| formula | system | functional | remark | lower limit of log10 of the uptake-rate ratio Cu(111)/SiOCH at 150 °C | lower limit of log10 of the uptake-rate ratio Cu(111)/SiOCH at 250 °C | lower limit of log10 of the uptake-rate ratio Cu(111)/SiOCH at 350 °C | upper limit of the common logarithm of the uptake rate on Cu(111) divided by that on SiOCH, 150 °C | upper limit of the common logarithm of the uptake rate on Cu(111) divided by that on SiOCH, 250 °C | upper limit of the common logarithm of the uptake rate on Cu(111) divided by that on SiOCH, 350 °C |
|---|---|---|---|---|---|---|---|---|---|
| bare Cu(111) versus methylated amorphous SiO2 (SiOCH model) with 2.8 Si-CH3 per nm² and 1.4 OH per nm² | initial uptake of tricarbonyl(1,3-cyclohexadiene)ruthenium after the inhibitor (dimethylamino)trimethylsilane (100 Pa; a full layer wherever it stays), precursor supplied at 10 Pa | transition-state theory on optB88-vdW//r²SCAN+rVV10 (no better than guessing on published processes) | r2SCAN+rVV10 missed its lab check on sticking probabilities; first steps on ideal surfaces, not a film's selectivity; one patch of a glass that a learned potential made; the limits are for a further step that takes 1 s or no time; the slab may have a lower form; this approach missed its lab check on selectivity; uptake on SiOCH may be too low | 13.8 | 9.0 | 5.7 | 44.5 | 37.2 | 32.2 |